Relaxed structures from a DFT study of Ru(Me-amd)2(CO)2 adsorbed on Al-terminated RuAl(100) precovered with 22.3 Ru per nm²

They can include metastable forms and reference structures, such as a clean host or a free molecule. Learned potentials proposed many of the starting structures, and made any amorphous part.

A slab (Al72C10H18N4O2Ru91, net moment 2.5 μB), relaxed in rev-vdW-DF2 with the first 72 atoms held:
197
Lattice="12.6974 0 0 0 12.6974 0 0 0 30" pbc="T T F"
Al 0 0 6
Al 4.233 0 6
Al 8.465 0 6
Al 2.116 2.116 6
Al 6.349 2.116 6
Al 10.581 2.116 6
Al 0 4.233 6
Al 4.233 4.233 6
Al 8.465 4.233 6
Al 2.116 6.349 6
Al 6.349 6.349 6
Al 10.581 6.349 6
Al 0 8.465 6
Al 4.233 8.465 6
Al 8.465 8.465 6
Al 2.116 10.581 6
Al 6.349 10.581 6
Al 10.581 10.581 6
Ru 2.116 0 7.496
Ru 6.349 0 7.496
Ru 10.581 0 7.496
Ru 0 2.116 7.496
Ru 4.233 2.116 7.496
Ru 8.465 2.116 7.496
Ru 2.116 4.233 7.496
Ru 6.349 4.233 7.496
Ru 10.581 4.233 7.496
Ru 0 6.349 7.496
Ru 4.233 6.349 7.496
Ru 8.465 6.349 7.496
Ru 2.116 8.465 7.496
Ru 6.349 8.465 7.496
Ru 10.581 8.465 7.496
Ru 0 10.581 7.496
Ru 4.233 10.581 7.496
Ru 8.465 10.581 7.496
Al 0 0 8.993
Al 4.233 0 8.993
Al 8.465 0 8.993
Al 2.116 2.116 8.993
Al 6.349 2.116 8.993
Al 10.581 2.116 8.993
Al 0 4.233 8.993
Al 4.233 4.233 8.993
Al 8.465 4.233 8.993
Al 2.116 6.349 8.993
Al 6.349 6.349 8.993
Al 10.581 6.349 8.993
Al 0 8.465 8.993
Al 4.233 8.465 8.993
Al 8.465 8.465 8.993
Al 2.116 10.581 8.993
Al 6.349 10.581 8.993
Al 10.581 10.581 8.993
Ru 2.116 0 10.489
Ru 6.349 0 10.489
Ru 10.581 0 10.489
Ru 0 2.116 10.489
Ru 4.233 2.116 10.489
Ru 8.465 2.116 10.489
Ru 2.116 4.233 10.489
Ru 6.349 4.233 10.489
Ru 10.581 4.233 10.489
Ru 0 6.349 10.489
Ru 4.233 6.349 10.489
Ru 8.465 6.349 10.489
Ru 2.116 8.465 10.489
Ru 6.349 8.465 10.489
Ru 10.581 8.465 10.489
Ru 0 10.581 10.489
Ru 4.233 10.581 10.489
Ru 8.465 10.581 10.489
Al 4.21 0.023 11.948
Al 0.02 4.213 11.949
Al 2.141 6.373 11.949
Al 6.324 10.556 11.946
Al 12.695 0.001 11.986
Al 2.122 2.128 11.963
Al 6.367 2.134 11.954
Al 10.608 2.088 11.97
Al 8.478 4.223 11.971
Al 4.27 4.261 11.969
Al 6.353 6.345 11.986
Al 10.561 6.325 11.951
Al 8.436 8.425 11.965
Al 4.226 8.471 11.964
Al 12.674 8.49 11.951
Al 2.08 10.617 11.967
Al 10.574 10.573 11.967
Al 8.484 12.677 11.952
Ru 0.005 6.35 13.403
Ru 6.339 12.684 13.408
Ru 2.103 0.054 13.528
Ru 0.034 2.114 13.525
Ru 8.518 2.074 13.475
Ru 4.263 2.164 13.472
Ru 6.398 4.241 13.534
Ru 10.629 4.181 13.474
Ru 2.172 4.276 13.456
Ru 8.462 6.308 13.539
Ru 4.252 6.389 13.529
Ru 6.318 8.447 13.531
Ru 10.523 8.418 13.47
Ru 2.075 8.527 13.462
Ru 8.415 10.512 13.455
Ru 4.179 10.622 13.456
Ru 12.651 10.599 13.535
Ru 10.59 12.664 13.532
Al 4.252 0.049 14.829
Al 6.412 2.071 14.803
Al 0.09 4.275 14.831
Al 10.633 6.275 14.829
Al 2.085 6.424 14.813
Al 12.621 8.426 14.815
Al 6.275 10.593 14.832
Al 8.422 12.597 14.803
Al 2.208 2.239 14.894
Al 8.594 4.119 14.903
Al 4.3 4.29 14.937
Al 4.138 8.589 14.87
Al 10.442 10.474 14.871
Al 2.058 10.674 14.931
Al 0.002 0.029 14.983
Al 10.643 2.064 14.958
Al 6.366 6.341 14.991
Al 8.403 8.396 14.972
Ru 8.404 1.801 16.512
Ru 4.495 2.091 16.521
Ru 10.881 4.281 16.535
Ru 2.147 4.48 16.501
Ru 0.02 6.366 16.492
Ru 4.037 6.663 16.546
Ru 10.604 8.204 16.533
Ru 1.902 8.516 16.474
Ru 12.362 10.391 16.53
Ru 6.326 12.666 16.47
Ru 2.352 0.329 16.618
Ru 6.664 3.959 16.605
Ru 8.753 6.036 16.631
Ru 6.01 8.703 16.645
Ru 8.216 10.579 16.561
Ru 4.218 10.779 16.572
Ru 10.313 12.366 16.604
Ru 0.328 2.408 16.663
Ru 12.662 0.03 17.489
Ru 10.733 1.937 17.538
Ru 6.375 6.332 17.499
Ru 4.437 4.412 17.587
Ru 8.269 8.26 17.611
Ru 1.901 10.795 17.596
Ru 8.793 3.858 17.942
Ru 2.475 2.439 18.019
Ru 4.411 0.171 18.14
Ru 6.499 1.883 18.148
Ru 2.051 6.599 18.066
Ru 12.537 8.463 18.137
Ru 3.873 8.68 18.107
Ru 10.315 10.226 18.065
Ru 8.248 12.533 18.144
Ru 0.225 4.48 18.245
Ru 10.814 6.199 18.202
Ru 6.166 10.771 18.155
C 2.225 7.435 19.874
O 3.198 8.167 20.144
N 10.237 9.73 20.08
H 1.685 9.897 20.142
H 8.256 10.435 20.081
C 11.801 4.547 20.188
N 11.118 5.812 20.193
N 12.469 8.945 20.178
N 0.487 4.786 20.265
H 10.158 3.176 20.437
Ru 0.417 6.879 20.396
H 0.309 10.999 20.42
H 11.754 2.435 20.596
C 0.721 10.002 20.651
H 1.247 2.861 20.778
C 11.176 3.34 20.822
H 2.409 4.218 20.841
H 9.164 5.19 20.814
C 11.222 9.252 20.791
C 9 10.08 20.803
H 9.479 6.934 20.853
C 1.372 3.922 21.047
C 9.93 5.95 21.042
H 8.585 9.202 21.325
H 9.19 10.88 21.536
H 0.9 9.91 21.735
H 11.12 3.462 21.921
H 1.164 4.053 22.124
H 10.211 5.877 22.108
C 0.774 6.893 22.214
C 11.118 9.157 22.288
H 10.3 8.482 22.581
H 12.043 8.78 22.729
H 10.889 10.142 22.725
O 1.11 6.942 23.332

A slab (Al72C10H18N4O2Ru91, net moment 1.2 μB), relaxed in rev-vdW-DF2 with the first 72 atoms held:
197
Lattice="12.6974 0 0 0 12.6974 0 0 0 30" pbc="T T F"
Al 0 0 6
Al 4.233 0 6
Al 8.465 0 6
Al 2.116 2.116 6
Al 6.349 2.116 6
Al 10.581 2.116 6
Al 0 4.233 6
Al 4.233 4.233 6
Al 8.465 4.233 6
Al 2.116 6.349 6
Al 6.349 6.349 6
Al 10.581 6.349 6
Al 0 8.465 6
Al 4.233 8.465 6
Al 8.465 8.465 6
Al 2.116 10.581 6
Al 6.349 10.581 6
Al 10.581 10.581 6
Ru 2.116 0 7.496
Ru 6.349 0 7.496
Ru 10.581 0 7.496
Ru 0 2.116 7.496
Ru 4.233 2.116 7.496
Ru 8.465 2.116 7.496
Ru 2.116 4.233 7.496
Ru 6.349 4.233 7.496
Ru 10.581 4.233 7.496
Ru 0 6.349 7.496
Ru 4.233 6.349 7.496
Ru 8.465 6.349 7.496
Ru 2.116 8.465 7.496
Ru 6.349 8.465 7.496
Ru 10.581 8.465 7.496
Ru 0 10.581 7.496
Ru 4.233 10.581 7.496
Ru 8.465 10.581 7.496
Al 0 0 8.993
Al 4.233 0 8.993
Al 8.465 0 8.993
Al 2.116 2.116 8.993
Al 6.349 2.116 8.993
Al 10.581 2.116 8.993
Al 0 4.233 8.993
Al 4.233 4.233 8.993
Al 8.465 4.233 8.993
Al 2.116 6.349 8.993
Al 6.349 6.349 8.993
Al 10.581 6.349 8.993
Al 0 8.465 8.993
Al 4.233 8.465 8.993
Al 8.465 8.465 8.993
Al 2.116 10.581 8.993
Al 6.349 10.581 8.993
Al 10.581 10.581 8.993
Ru 2.116 0 10.489
Ru 6.349 0 10.489
Ru 10.581 0 10.489
Ru 0 2.116 10.489
Ru 4.233 2.116 10.489
Ru 8.465 2.116 10.489
Ru 2.116 4.233 10.489
Ru 6.349 4.233 10.489
Ru 10.581 4.233 10.489
Ru 0 6.349 10.489
Ru 4.233 6.349 10.489
Ru 8.465 6.349 10.489
Ru 2.116 8.465 10.489
Ru 6.349 8.465 10.489
Ru 10.581 8.465 10.489
Ru 0 10.581 10.489
Ru 4.233 10.581 10.489
Ru 8.465 10.581 10.489
Al 2.108 2.088 11.947
Al 6.35 2.162 11.938
Al -0.001 4.188 11.935
Al 4.244 4.261 11.948
Al 10.586 2.088 11.95
Al 8.457 4.258 11.951
Al 2.138 6.352 11.951
Al 6.348 6.394 11.979
Al 10.557 6.353 11.954
Al 4.25 8.475 11.985
Al 8.45 8.472 11.984
Al 12.695 8.464 11.966
Al 2.106 10.575 11.984
Al 6.349 10.58 11.97
Al 10.593 10.575 11.982
Al 4.21 12.692 11.955
Al 8.488 12.693 11.955
Al 12.695 12.651 11.98
Ru 6.352 0.068 13.405
Ru 8.469 2.147 13.443
Ru 4.228 2.154 13.435
Ru 2.127 4.203 13.432
Ru 10.575 4.2 13.438
Ru 12.695 6.28 13.407
Ru 12.693 2.04 13.475
Ru 6.349 4.309 13.481
Ru 4.251 6.379 13.522
Ru 8.442 6.379 13.518
Ru 2.133 8.453 13.502
Ru 10.558 8.458 13.512
Ru 4.223 10.589 13.515
Ru 8.485 10.586 13.509
Ru 2.099 12.665 13.521
Ru 10.59 12.664 13.527
Ru 6.354 8.522 13.586
Ru 12.691 10.524 13.574
Al 4.263 0.087 14.814
Al 8.433 0.068 14.829
Al 2.105 2.107 14.848
Al 6.346 2.21 14.821
Al 0.008 4.132 14.804
Al 2.098 6.273 14.814
Al 10.584 6.277 14.813
Al 12.695 8.288 14.805
Al 6.373 10.765 14.824
Al 10.582 2.095 14.868
Al 4.239 4.26 14.872
Al 8.465 4.261 14.869
Al 6.347 6.446 14.998
Al 4.201 8.487 14.978
Al 8.498 8.481 14.998
Al 2.135 10.542 14.964
Al 10.546 10.548 14.991
Al 12.689 12.603 14.981
Ru 4.192 2.204 16.439
Ru 6.344 0.221 16.469
Ru 8.434 2.208 16.458
Ru 2.098 4.158 16.505
Ru 10.625 4.177 16.463
Ru 6.385 4.287 16.544
Ru 12.692 6.1 16.455
Ru 4.4 10.919 16.537
Ru 2.296 0.126 16.568
Ru 10.366 0.101 16.593
Ru 0.022 2.076 16.556
Ru 4.011 6.19 16.628
Ru 1.928 8.106 16.596
Ru 10.757 8.094 16.599
Ru 6.359 8.982 16.552
Ru 12.692 10.042 16.577
Ru 8.651 6.15 16.659
Ru 8.287 10.969 16.66
Ru 6.335 6.658 17.541
Ru 12.692 12.39 17.529
Ru 4.165 8.569 17.564
Ru 8.542 8.578 17.589
Ru 10.52 10.432 17.599
Ru 2.179 10.456 17.561
Ru 2.178 2.172 18.042
Ru 6.258 2.238 17.98
Ru 10.541 2.182 17.982
Ru 4.36 0.244 18.106
Ru 0.019 4.12 18.05
Ru 4.167 4.141 18.093
Ru 1.905 6.076 18.149
Ru 10.782 6.064 18.143
Ru 8.712 4.063 18.23
Ru 12.688 7.925 18.211
Ru 6.26 11.044 18.205
Ru 8.347 0.475 18.27
C 5.834 3.315 19.823
C 10.13 2.272 20.026
N 9.236 1.11 20.078
O 4.87 4.012 20.129
N 4.238 12.679 20.106
H 3.081 1.731 20.245
Ru 7.463 2.312 20.159
N 9.226 3.435 20.154
N 5.856 11.017 20.155
H 7.466 9.685 20.283
H 11.977 1.387 20.693
H 11.958 3.158 20.745
H 10.526 12.241 20.715
H 10.515 5.012 20.765
C 4.899 11.726 20.776
C 3.311 0.835 20.854
C 11.348 2.258 20.921
C 6.629 10.026 20.91
H 8.78 11.955 20.928
C 9.57 0.016 20.995
H 2.36 0.315 21.059
C 9.572 4.516 21.077
H 8.765 5.259 21.064
H 6.021 9.138 21.153
H 3.753 1.192 21.798
H 7.043 10.455 21.838
C 6.946 1.816 21.888
H 9.626 0.374 22.038
H 11.07 2.227 21.991
H 9.685 4.132 22.105
C 4.558 11.43 22.213
H 3.497 11.622 22.409
H 4.761 10.382 22.456
O 6.496 1.5 22.92
H 5.148 12.063 22.895

A slab (Al72C10H18N4O2Ru91, net moment 1.8 μB), relaxed in rev-vdW-DF2 with the first 72 atoms held:
197
Lattice="12.6974 0 0 0 12.6974 0 0 0 30" pbc="T T F"
Al 0 0 6
Al 4.233 0 6
Al 8.465 0 6
Al 2.116 2.116 6
Al 6.349 2.116 6
Al 10.581 2.116 6
Al 0 4.233 6
Al 4.233 4.233 6
Al 8.465 4.233 6
Al 2.116 6.349 6
Al 6.349 6.349 6
Al 10.581 6.349 6
Al 0 8.465 6
Al 4.233 8.465 6
Al 8.465 8.465 6
Al 2.116 10.581 6
Al 6.349 10.581 6
Al 10.581 10.581 6
Ru 2.116 0 7.496
Ru 6.349 0 7.496
Ru 10.581 0 7.496
Ru 0 2.116 7.496
Ru 4.233 2.116 7.496
Ru 8.465 2.116 7.496
Ru 2.116 4.233 7.496
Ru 6.349 4.233 7.496
Ru 10.581 4.233 7.496
Ru 0 6.349 7.496
Ru 4.233 6.349 7.496
Ru 8.465 6.349 7.496
Ru 2.116 8.465 7.496
Ru 6.349 8.465 7.496
Ru 10.581 8.465 7.496
Ru 0 10.581 7.496
Ru 4.233 10.581 7.496
Ru 8.465 10.581 7.496
Al 0 0 8.993
Al 4.233 0 8.993
Al 8.465 0 8.993
Al 2.116 2.116 8.993
Al 6.349 2.116 8.993
Al 10.581 2.116 8.993
Al 0 4.233 8.993
Al 4.233 4.233 8.993
Al 8.465 4.233 8.993
Al 2.116 6.349 8.993
Al 6.349 6.349 8.993
Al 10.581 6.349 8.993
Al 0 8.465 8.993
Al 4.233 8.465 8.993
Al 8.465 8.465 8.993
Al 2.116 10.581 8.993
Al 6.349 10.581 8.993
Al 10.581 10.581 8.993
Ru 2.116 0 10.489
Ru 6.349 0 10.489
Ru 10.581 0 10.489
Ru 0 2.116 10.489
Ru 4.233 2.116 10.489
Ru 8.465 2.116 10.489
Ru 2.116 4.233 10.489
Ru 6.349 4.233 10.489
Ru 10.581 4.233 10.489
Ru 0 6.349 10.489
Ru 4.233 6.349 10.489
Ru 8.465 6.349 10.489
Ru 2.116 8.465 10.489
Ru 6.349 8.465 10.489
Ru 10.581 8.465 10.489
Ru 0 10.581 10.489
Ru 4.233 10.581 10.489
Ru 8.465 10.581 10.489
Al 2.109 2.088 11.948
Al 6.352 2.165 11.939
Al 12.695 4.187 11.938
Al 4.24 4.259 11.947
Al 10.59 2.09 11.951
Al 8.456 4.258 11.951
Al 10.56 6.349 11.954
Al 2.137 6.351 11.953
Al 6.349 6.395 11.976
Al 0.001 8.466 11.966
Al 4.246 8.473 11.983
Al 8.45 8.471 11.983
Al 2.104 10.575 11.984
Al 6.348 10.583 11.967
Al 10.595 10.575 11.982
Al 0 12.653 11.978
Al 4.208 12.692 11.955
Al 8.49 12.696 11.955
Ru 6.348 0.077 13.406
Ru 4.226 2.153 13.433
Ru 8.478 2.152 13.445
Ru 2.119 4.196 13.437
Ru 10.574 4.196 13.445
Ru 0.002 6.277 13.411
Ru 0.006 2.037 13.484
Ru 6.344 4.314 13.484
Ru 4.249 6.374 13.514
Ru 8.447 6.374 13.52
Ru 2.131 8.454 13.506
Ru 10.567 8.457 13.502
Ru 4.213 10.588 13.509
Ru 8.484 10.59 13.505
Ru 2.092 12.669 13.522
Ru 10.605 12.667 13.523
Ru 6.347 8.524 13.577
Ru 0 10.533 13.579
Al 4.242 0.083 14.807
Al 8.456 0.071 14.809
Al 6.346 2.221 14.816
Al 0.003 4.127 14.816
Al 2.106 6.266 14.819
Al 10.597 6.279 14.809
Al 0 8.295 14.804
Al 6.353 10.765 14.807
Al 2.119 2.098 14.878
Al 10.608 2.088 14.876
Al 4.212 4.251 14.869
Al 8.458 4.252 14.877
Al 6.347 6.465 14.984
Al 4.192 8.475 14.975
Al 8.502 8.492 14.97
Al 2.137 10.553 14.977
Al 10.556 10.552 14.98
Al 12.694 12.603 15.012
Ru 6.346 0.221 16.433
Ru 8.503 2.162 16.449
Ru 4.24 2.195 16.462
Ru 2.084 4.151 16.518
Ru 10.596 4.168 16.488
Ru 6.279 4.34 16.52
Ru -0.001 6.102 16.451
Ru 6.349 8.968 16.529
Ru 2.331 0.139 16.621
Ru 0.032 2.072 16.589
Ru 4.02 6.166 16.644
Ru 8.682 6.205 16.617
Ru 1.927 8.103 16.589
Ru 10.77 8.11 16.591
Ru 12.696 10.055 16.58
Ru 4.386 10.925 16.552
Ru 8.298 10.942 16.581
Ru 10.352 0.119 16.652
Ru 6.342 6.663 17.537
Ru 4.163 8.575 17.559
Ru 8.535 8.582 17.564
Ru 2.182 10.442 17.581
Ru 10.51 10.445 17.59
Ru 12.696 12.396 17.557
Ru 6.416 2.32 17.928
Ru 10.532 2.194 18.037
Ru 8.507 4.143 18.036
Ru 2.195 2.182 18.108
Ru 4.111 4.069 18.147
Ru 12.667 4.127 18.052
Ru 1.907 6.085 18.141
Ru 10.789 6.08 18.142
Ru 6.338 11.067 18.14
Ru 4.459 0.25 18.161
Ru 8.165 0.283 18.208
Ru 0.004 7.917 18.217
C 7.013 3.054 19.837
H 0.538 1.026 20.116
N 2.194 2.31 20.134
O 7.914 3.876 20.056
C 6.252 11.796 20.116
N 4.938 12.43 20.111
N 7.213 0.214 20.153
N 4.098 3.653 20.196
H 5.456 5.258 20.203
Ru 5.775 1.738 20.415
H 3.672 10.756 20.522
H 2.931 12.36 20.69
C 1.081 1.655 20.832
C 3.042 3.049 20.832
C 4.713 4.816 20.881
H 5.764 9.835 20.877
C 3.853 11.792 20.861
H 8.991 12.004 20.906
H 7.485 10.242 20.966
C 8.305 0.138 21.14
H 8.868 1.08 21.099
H 3.953 5.583 21.101
C 6.472 10.65 21.08
H 0.376 2.403 21.235
H 1.435 1.016 21.657
H 5.243 4.528 21.801
H 4.077 11.795 21.943
H 6.337 10.969 22.131
H 7.912 0.007 22.162
C 5.858 1.856 22.273
C 2.815 3.268 22.303
H 1.96 3.953 22.442
H 2.568 2.327 22.81
H 3.687 3.699 22.798
O 5.973 2.015 23.427

A slab (Al72C10H18N4O2Ru91, net moment 0.7 μB), relaxed in rev-vdW-DF2 with the first 72 atoms held:
197
Lattice="12.6974 0 0 0 12.6974 0 0 0 30" pbc="T T F"
Al 0 0 6
Al 4.233 0 6
Al 8.465 0 6
Al 2.116 2.116 6
Al 6.349 2.116 6
Al 10.581 2.116 6
Al 0 4.233 6
Al 4.233 4.233 6
Al 8.465 4.233 6
Al 2.116 6.349 6
Al 6.349 6.349 6
Al 10.581 6.349 6
Al 0 8.465 6
Al 4.233 8.465 6
Al 8.465 8.465 6
Al 2.116 10.581 6
Al 6.349 10.581 6
Al 10.581 10.581 6
Ru 2.116 0 7.496
Ru 6.349 0 7.496
Ru 10.581 0 7.496
Ru 0 2.116 7.496
Ru 4.233 2.116 7.496
Ru 8.465 2.116 7.496
Ru 2.116 4.233 7.496
Ru 6.349 4.233 7.496
Ru 10.581 4.233 7.496
Ru 0 6.349 7.496
Ru 4.233 6.349 7.496
Ru 8.465 6.349 7.496
Ru 2.116 8.465 7.496
Ru 6.349 8.465 7.496
Ru 10.581 8.465 7.496
Ru 0 10.581 7.496
Ru 4.233 10.581 7.496
Ru 8.465 10.581 7.496
Al 0 0 8.993
Al 4.233 0 8.993
Al 8.465 0 8.993
Al 2.116 2.116 8.993
Al 6.349 2.116 8.993
Al 10.581 2.116 8.993
Al 0 4.233 8.993
Al 4.233 4.233 8.993
Al 8.465 4.233 8.993
Al 2.116 6.349 8.993
Al 6.349 6.349 8.993
Al 10.581 6.349 8.993
Al 0 8.465 8.993
Al 4.233 8.465 8.993
Al 8.465 8.465 8.993
Al 2.116 10.581 8.993
Al 6.349 10.581 8.993
Al 10.581 10.581 8.993
Ru 2.116 0 10.489
Ru 6.349 0 10.489
Ru 10.581 0 10.489
Ru 0 2.116 10.489
Ru 4.233 2.116 10.489
Ru 8.465 2.116 10.489
Ru 2.116 4.233 10.489
Ru 6.349 4.233 10.489
Ru 10.581 4.233 10.489
Ru 0 6.349 10.489
Ru 4.233 6.349 10.489
Ru 8.465 6.349 10.489
Ru 2.116 8.465 10.489
Ru 6.349 8.465 10.489
Ru 10.581 8.465 10.489
Ru 0 10.581 10.489
Ru 4.233 10.581 10.489
Ru 8.465 10.581 10.489
Al 10.609 2.112 11.947
Al 8.436 4.24 11.947
Al 10.535 6.352 11.938
Al 10.608 10.587 11.95
Al 8.508 12.694 11.936
Al 0.045 0.003 11.976
Al 4.234 0 11.966
Al 2.123 2.106 11.986
Al 6.345 2.138 11.952
Al 0.004 4.209 11.957
Al 4.221 4.247 11.987
Al 2.116 6.347 11.97
Al 6.307 6.349 11.98
Al 4.227 8.449 11.984
Al 0.002 8.487 11.954
Al 8.44 8.455 11.952
Al 2.123 10.593 11.979
Al 6.346 10.559 11.954
Ru 6.419 0.003 13.412
Ru 8.497 2.119 13.431
Ru 10.539 4.233 13.434
Ru 12.621 6.349 13.41
Ru 10.548 8.47 13.446
Ru 8.497 10.57 13.438
Ru 10.657 0.006 13.472
Ru 0.024 2.103 13.525
Ru 4.249 2.133 13.507
Ru 2.1 4.217 13.515
Ru 6.324 4.249 13.518
Ru 8.395 6.343 13.483
Ru 6.323 8.444 13.524
Ru 2.111 8.483 13.504
Ru 0.033 10.6 13.521
Ru 4.241 10.562 13.503
Ru 4.183 6.347 13.582
Ru 2.168 12.694 13.567
Al 6.439 2.108 14.827
Al 12.584 4.261 14.833
Al 10.482 6.341 14.841
Al 1.939 6.359 14.802
Al 12.632 8.446 14.813
Al 6.42 10.598 14.812
Al 4.4 12.694 14.803
Al 8.57 12.693 14.815
Al 10.583 2.128 14.863
Al 8.441 4.22 14.878
Al 8.444 8.448 14.876
Al 10.599 10.604 14.854
Al 2.149 2.131 14.963
Al 4.22 4.201 14.978
Al 6.266 6.343 14.992
Al 4.208 8.492 14.981
Al 2.151 10.551 14.982
Al 0.096 12.696 14.986
Ru 8.558 2.039 16.48
Ru 10.432 4.272 16.517
Ru 1.78 4.399 16.524
Ru 12.479 6.377 16.485
Ru 10.507 8.507 16.454
Ru 8.543 10.591 16.479
Ru 6.585 12.691 16.453
Ru 10.641 0.032 16.574
Ru 4.588 1.924 16.579
Ru 12.538 2.265 16.56
Ru 8.421 6.31 16.573
Ru 3.707 6.351 16.566
Ru 1.772 8.27 16.602
Ru 6.488 8.671 16.606
Ru 12.575 10.389 16.582
Ru 4.579 10.762 16.59
Ru 2.643 12.686 16.579
Ru 6.532 4.038 16.65
Ru 6.031 6.357 17.529
Ru 2.232 2.182 17.552
Ru 4.117 4.158 17.56
Ru 4.118 8.54 17.585
Ru 2.238 10.497 17.594
Ru 0.305 12.682 17.56
Ru 10.521 10.543 18.031
Ru 8.59 12.63 18.03
Ru 6.579 1.942 18.125
Ru 10.527 2.206 18.104
Ru 12.461 4.371 18.051
Ru 10.453 6.478 18.066
Ru 12.416 8.365 18.145
Ru 8.549 8.49 18.064
Ru 6.625 10.779 18.127
Ru 4.775 -0.001 18.21
Ru 1.644 6.273 18.23
Ru 8.547 3.994 18.265
C 12.658 5.024 19.917
H 12.593 7.52 19.924
N 10.32 2.671 20.102
C 8.885 2.878 20.136
N 10.517 6.899 20.129
N 8.456 8.056 20.067
H 6.524 8.891 20.07
N 8.618 4.247 20.304
O 1.012 5.604 20.259
H 11.34 8.874 20.271
H 8.329 0.809 20.429
Ru 10.751 4.761 20.35
H 6.949 1.933 20.499
C 11.632 7.817 20.457
H 10.566 0.653 20.77
C 8.021 1.818 20.758
H 6.552 4.109 20.812
H 7.246 5.737 20.801
C 9.368 7.444 20.774
C 7.319 8.649 20.79
H 12.003 1.704 20.878
C 10.914 1.671 21.007
C 7.453 4.692 21.061
H 7.634 9.574 21.299
H 11.961 7.73 21.508
H 6.904 7.95 21.534
H 8.091 1.855 21.863
H 10.669 1.916 22.055
H 7.655 4.609 22.145
C 11.1 4.644 22.161
C 9.336 7.434 22.277
H 8.471 6.866 22.653
H 10.237 6.972 22.687
H 9.244 8.459 22.671
O 11.405 4.603 23.288
